Simulation summary

Crystal & Space group & Case & Functional & Remark & Result \\
\hline
diamond-cubic Ge & Fd-3m & interstitial Cr, charge +1, 5 unpaired electrons, no free-carrier scattering & HSE06 (partly with r²SCAN force constants) + T-matrix and Boltzmann transport & the same calculation in r2SCAN missed its lab check on dopants that give free carriers; leaves out scattering by the defect's spin or reorientation & defect concentration n$_d$ that lowers κ$_L$ by 10% at 300 K 1.7e+19 cm^-3; defect concentration n$_d$ that lowers κ$_L$ by 50% at 300 K 3.5e+20 cm^-3 \\
polar o-phase (Pca21) Hf$_{0.5}$Zr$_{0.5}$O$_2$ (100) film with 6 layers of metal ions and vacuum on both sides & - & polar axis c, Hf and Zr in alternate planes, with 1 × (O replaced by 2 Cl) on each face per 26 Å² cell & HSE06 on r²SCAN+rVV10 geometries & not checked against measurements; the k-mesh can miss a band edge & EA (positive polar face) 3.81 eV \\
wurtzite Ga$_{0.67}$Sc$_{0.33}$N(0001) capacitor with short-circuited Au(111) electrodes & - & 8 cation planes thick, ordered alloy with zigzag chains of the rarer cation, fcc Au strained to fit the film, abrupt single-domain model, at the interface that the polarization points toward & r²SCAN+rVV10 & not checked against measurements & interplanar distance from the film's interfacial cation layer to the nearest electrode plane 2.47 Å; first-layer buckling of the electrode 0.06 Å; net charge of the nearer electrode half by Bader partitioning, normalised to interface area -3.42 e/nm²; ⟨q$_{Bader}$⟩ of the film's outermost N atoms -1.64 e; largest outward offset of the film's N from its terminal cation layer -0.61 Å \\
elementary step N$_2$H$_4$* → NH$_2$NH* + H* on the Ru(0001) surface precovered by 1.9 chd nm⁻² & - & 1.59 nm² cell, chd: 1,3-cyclohexadiene & optB88-vdW//rev-vdW-DF2 & the same calculation in rev-vdW-DF2 missed its lab check on clean surfaces' barriers & transition-state energy relative to the adsorbed reactant 0.79 eV; reverse activation energy relative to the separately adsorbed products 1.49 eV \\
As3≡Ga• dangling bond near the Al$_2$O$_3$/In$_{0.5}$Ga$_{0.5}$As(110) interface & - & 0.8 Å into the In0.5Ga0.5As from interface 2, the lower (110) face of In0.5Ga0.5As against Al2O3, total charge 0, reaction: Ga-H → bare Ga + H in a nearby bond & HSE06 & one path at one site in one model; the bonds that change differ from those named; the products have a lower arrangement; not checked against measurements & reverse barrier 0.49 eV; energy difference between final and initial states, E$_f$ − E$_i$ 1.04 eV \\
indium gallium oxide (amorphous, 2 In per 1 Ga) & - & O atom (bonded to 3 In and 1 Ga; 2.42 Å from the defect) at interstitial H (charge +1; as a hydroxyl; nearest metals In at 2.6 Å, Ga at 2.6 Å, In at 2.7 Å, In at 2.8 Å and In at 3.5 Å) & r²SCAN & such values missed their lab check; a learned potential made the glass & ¹⁷O QCC (C_Q) 1.96 MHz; quadrupolar asymmetry parameter η$_Q$ 0.47 \\
low-density a-InGaZnO$_4$ (ρ = 5.24 g/cm³) & - & mean spectrum of 8 random O atoms, defect-free, quenched sample 5, 1 eV broadening, energy scale calibrated to ZnO's measured peak & r²SCAN with a full core hole & not checked against measurements; a learned potential made the glass & absorption cross-section at the only O K-edge peak 0.94 Mb \\
pristine α-Al$_2$O$_3$(0001) & - & band of the antisymmetric Al-O stretch of O bonded to three Al and Mo (the higher in wavenumber of 2 such; one mode per cell) at the reacting site after the step MoF6 → MoF5* + F*, 1.4 nm² cell & r²SCAN+rVV10 & not checked against measurements; the product may have lower forms & out-of-plane IR intensity per cell 2.9 km/mol \\
(2×1)-reconstructed Si(001) with all other surface sites left bare & - & band of the bend of SiH bonded to two Ge and Si (the higher in wavenumber of 2 such; one mode per cell) at the reacting site after the step SiH2* → SiH* + H* (bridging neighbouring atoms of two dimers in one row (Ge and Ge)), 2.4 nm² cell & rev-vdW-DF2 & not checked against measurements; the product may have lower forms & out-of-plane IR intensity per cell 0.0 km/mol \\
an NbOI2-type monolayer of TaOClI (Cl and I on alternate bridges, with the metals paired across Cl) & - & relaxed from a polar start & r²SCAN+rVV10 & not checked against measurements; it has no polar well & r(Ta–O) at the 6-coordinate Ta site 1.93 Å; r(Ta–Cl) at the 6-coordinate Ta site 2.44 Å; r(Ta–I) at the 6-coordinate Ta site 2.87 Å \\
monoclinic hafnia & - & complex of W incorporated on the Hf sublattice and the H interstitial, net spin 1 μB at charge 0 and 2 μB at charge -1 & DD-r²SCAN + one-dimensional multiphonon theory with HSE06 coupling & from an extrapolated curve; other routes probably dominate; such values missed their lab check badly, and real capture can be far faster & direct NMP electron capture cross section, 300 K, charge state 0 2e-17 cm² \\
N on O's site in amorphous In-Zn oxide (In:Zn = 1:5) & - & at an O site originally bonded to Zn at 2.08 Å, Zn at 2.08 Å, In at 2.20 Å, In at 2.31 Å, Fermi level at the conduction band minimum, against ½N2 and ½O2 & HISS & a learned potential made the glass; not checked against measurements, and a related check on crystals missed; one site in one model; includes a lasting rearrangement of the glass & formation energy at charge +1 5.65 eV \\
α-cristobalite SiO2(101) with 4.9 single silanols per nm² & - & O atom (in C5H14OSbSiTe; bonded to C and Sb; accepting an H bond from O) of the adsorbed product of the step O-Sb(OEt)2* + Te(SiMe3)2 → O-Sb(OEt)(Te(SiMe3))* + SiMe3(OEt) (earlier: Sb(OEt)3 binds at O-H and loses OEt as EtOH), coverage 0.61 per nm² & PBEsol ΔSCF on r²SCAN+rVV10 geometries & its lab check passed, but had no case like this; the product may have lower forms; less sure, as electrons probably drifted into a level that the hole pulls down & O 1s binding energy (referenced to the vacuum level of the adsorbate-free surface, calibrated to one measured line) 537.29 eV; ΔBE(O 1s) vs. the substrate peak -0.65 eV \\
reaction AlH3(N(CH3)3)* → AlH3* + N(CH3)3* on Al/Ni-terminated NiAl(110) precovered with 3.7 (Cp) per nm² & - & 1.64 nm² cell & harmonic transition-state theory on rev-vdW-DF2 & this method missed its lab check on clean surfaces' barriers; the layer rearranges into a higher form than its reference, and a lower one may exist; only an estimate, as no saddle converged; may be too fast, as any rise to the separated fragments isn't counted & log10 of the rate constant of the forward reaction in s⁻¹ at 200 °C 6.0; log10 of the rate constant of the forward reaction in s⁻¹ at 300 °C 7.5; log10 of the rate constant of the forward reaction in s⁻¹ at 400 °C 8.5 \\
C-type yttria & - & Ge incorporated on the Y sublattice, on the Y site with 6 O neighbours at a mean 2.28 Å, net spin 0 μB at charge +1 and 1 μB at charge 0 & r²SCAN & one charge is never the lowest (negative U); one vibration describes it poorly; from an extrapolated curve; such values missed their lab check & Huang–Rhys factor in charge state 0, starting from the geometry of charge state +1 57 \\
Ni atom dissolved interstitially in amorphous TiO$_2$ & - & charge +2, mean over cells & PBEsol on r²SCAN geometries & not checked against measurements; a learned potential made the glass; a lower path may be missing; an electronic state is unsure & ΔE‡ for 10 Å migration from the lowest-energy site 1.79 eV \\
unmodified GaN (10$\bar{1}$0) surface & - & ordered monolayer of the phosphonic acid C8H19O3P (R-PO(OH)2 → RPO3H* + H*, R = octyl, H* on a surface anion), 2.43 molecules per nm², 2 per cell & optB88-vdW on rev-vdW-DF2 geometries & not checked against measurements; protons moved, so the layer isn't quite the equation's product & monolayer formation energy per molecule from the uncoated substrate and the vapor (negative values favorable) -6.02 eV \\
adsorbate-free Cu(100) & - & Cl atom (in ClH2Si; bonded to Si, and to Cu of the surface) of reacted SiH2Cl2 (split into ClH2Si (on Cu) and Cl (on Cu)), coverage 0.99 per nm² & r²SCAN on r²SCAN+rVV10 geometries & other products may be lower & Bader charge on Cl in the ground state -0.73 e; QTAIM charge of Cl in the presence of the core hole, including the hole's charge -0.10 e; increase in the adsorbate's Bader electron population with the core hole (an overestimate of the charge transfer) 0.64 \\
extra O atom at an interstitial site near the amorphous HfO$_2$/amorphous InGaZn$_4$O$_7$ interface & - & 1.6 Å into the amorphous HfO2 from interface 2, bonded to 1 O at charge +2, bonded to 1 Hf + 1 In + 2 Zn at charge -2, Fermi level at the VBM of amorphous InGaZn4O7, against O2 molecules & HSE06 & one site in one model; its depth differs with its charge; not checked against measurements & formation energy of the defect with charge q = +2 -1.93 eV; formation energy of the defect with charge q = +1 -0.98 eV \\
breaking of the Sc-O bond of Sc(OH)$_2$(H$_2$O)-OSi(OH)$_3$ by water in aqueous solution (a model cluster for scandium silicate) & - & 3 further explicit waters, in pure water, hydrolysis & LC-ωPBE-D3(BJ)/SMD//B3LYP-D4 & this method missed its lab check; includes the metal's uptake of water; the metal may hold too few waters; forms with a further bridge, which can be much lower, were left out & ΔG(separated reactants → reactant complex) at 25 °C -45.7 kJ mol⁻¹; relative Gibbs free energy of the Sc–O cleavage TS at 25 °C (separated reactants = 0) 7.2 kJ mol⁻¹; relative free energy of the product complex (PC) at 25 °C, with the sum of the isolated reactants set to zero -26.5 kJ mol⁻¹ \\
N at the Σ5 (210)[001] symmetric tilt grain boundary in bcc W & - & 1.11 solute atoms per nm² & RPBE & the same calculation in r2SCAN missed its lab check & strongest-binding-site segregation energy, relative to the most stable site in bulk W (negative if bound) -2.76 eV \\
bixbyite indium(III) oxide & Ia$\bar{3}$, cubic & complex of Hf incorporated on the In sublattice and the F interstitial, charge +1, spin 1/2, on the In site with 6 O at a mean 2.19 Å, about C1 symmetry & PBEsol on HSE06 geometries & a lower, rearranged state exists & sum of F atomic spin populations 0.09 electrons; sum of Hf atomic spin populations -0.01 electrons; sum of In atomic spin populations -0.01 electrons; sum of O atomic spin populations 0.93 electrons \\
ScAl7N8 & Cm & Ir on Al's site, an ordered alloy, on the 2a site with 4 N neighbours at a mean 1.91 Å & r²SCAN & this charge state isn't settled & Bader charge on Ir for defect charge state q = 0 0.78 e; Bader charge on Ir for defect charge state q = -1 0.45 e \\
Si3Ge (P-4m2) with Se on 6.25% of the Ge sites (7.5×10²⁰ cm⁻³) & - & ordered alloy, periodic array of neutral dopants, at the undoped r2SCAN lattice, no spin-orbit coupling & LAK on r²SCAN geometries & not checked against measurements; a negative gap means that bands overlap; its carriers are neither clearly free nor bound & calculated energy gap between the highest occupied and lowest unoccupied bands of the doped cell on the k-point mesh -0.079 eV \\